Compound, Space group, Case, Functional, Remark, Result, lab value
SnGeTe2, Pm, +3% biaxial strain in the (001) plane, revPBE, -, theoretical bandgap 0.2 eV, -
cubic AlLa2O6Sc, Fm-3m, -, DFT-PBEsol, -, m_e* 0.57 m_e, -
hexagonal Au3Cu3Sn2, P-6m2, +2% biaxial strain parallel to (0001), PET-OMat-S (machine-learned potential), -, volume 18 Å³ per atom, -
trigonal HgSe2Zn, P3m1, at the lattice parameters of HgZnS2, DFT-PBE, without LO-TO splitting, maximum zone-center phonon frequency (no LO-TO splitting) 248 cm⁻¹, -
trigonal MoN3Zr2, P-3m1, under uniaxial strain of -1.6% in the [0001] direction, DFT-PBE, -, mean density of states in a window of roughly ±0.2 eV centred on E_F 0.514 states/eV per atom, -
tetragonal HfO6Sr2Zr, P4/mmm, at the lattice parameters of Sr2ZrTiO6, PW91, doubtful, hole effective mass (harmonic mean over directions) 1.201 m_e, -
cubic CdPdY, F-43m, -, DFT-PBEsol, -, Fermi-surface average of v_F 5.205 10⁵ m/s, -
rhombohedral C2CrTa, R-3m, -, DFT-PBE, doubtful: it includes the strain energy of another functional's geometry, formation energy per atom -0.2 eV per atom, -
β-tin, -, under uniaxial strain of -2.4% in the [110] direction, DFT-PBE, -, average Poisson strain 0.720 %, -
cubic cesium lead iodide, -, -, RPBE, -, VRH shear modulus G 5.88 GPa; aggregate Young's modulus Y (VRH) 15.19 GPa; stiffness matrix element C11 27.28 GPa; stiffness matrix element C12 4.68 GPa; stiffness matrix element C44 3.67 GPa, -
orthorhombic GeO8Si2Sn, Cmm2, -1% biaxial strain parallel to (001), DFT-PBE, -, hole effective mass (harmonic mean over directions) 1.478 m_e; strain energy 2.188 meV atom⁻¹; half-trace of the in-plane stress tensor (compression negative) -3.627 GPa, -
tetragonal AlInP2, P-4m2, -0.8% biaxial strain parallel to (001), DFT-PBE, -, theoretical min. direct gap 1.601 eV, "Al0.5In0.5P (alloy, F-43m): smallest direct gap = 2.61 eV (film, 6e+17 carriers per cm³, p-type cladding layer in laser structure, photoreflectance)"